compound, symmetry, method, net spin moment [Bohr magnetons per atom]
monoclinic ZnNi₂B, "C2/m, no. 12", r²SCAN, 0.00
MgInF5, C2/c, r²SCAN, 0.00